DFT results

When the aqueous Si(CH3)2(NH2)-NHSiH3 + OH⁻ reaction (Si–N cleavage, SiCN cluster model) (3 additional explicit H₂O, etchant at 1 mol L⁻¹, associative reaction path) is calculated with ωB97M-V/SMD//B3LYP-D4 (remark: this method missed its lab check; ωB97M-V's Si-N barriers are far below those from measured etch rates), the gas-phase electronic contribution to the activation free energy at 25 °C is -31.1 kJ/mol, the solvation contribution to the Gibbs free energy of activation (implicit solvent, 25 °C) is 38.7 kJ/mol, the zero-point energy contribution to the Gibbs free energy of activation at 25 °C is 14.0 kJ/mol, the thermal contribution to the activation enthalpy (excluding zero-point energy) at 25 °C is -7.3 kJ/mol and the −TΔ‡S (25 °C) is 70.7 kJ/mol. When an O atom (bonded to 3 In; 3.38 Å from the defect) at an O vacancy (charge +2; the missing O was bonded to 4 In; nearest metals In at 2.1 Å, In at 2.4 Å, In at 2.6 Å, In at 2.6 Å and Zn at 3.4 Å) in a-InGaZnO (In:Ga:Zn = 10:1:1) is calculated with r²SCAN (remark: such values missed their lab check; a learned potential made the glass), the ¹⁷O QCC (C_Q) is 4.95 MHz and the EFG tensor asymmetry is 0.28. When the gas-phase ion-pair formation e⁻ + GaMe(nBu) → GaMe⁺ + nBu⁻ + e⁻ is calculated with r2SCAN-D4//ωB97X-D3(BJ) (remark: not checked against measurements), the 0 K thermochemical threshold energy is 9.16 eV. When W self-diffusion along the Σ9 (114)[1-10] symmetric tilt grain boundary in bcc W is calculated with r²SCAN (remark: this method missed its lab check), the E_vf of W is 2.15 eV and the E_f(W_i) is 1.99 eV.